DFT results

ScPtIn2 [I4/mmm]
functional: TM
remark: doubtful
N(E) within ~0.2 eV of EF: 0.516 states/eV per atom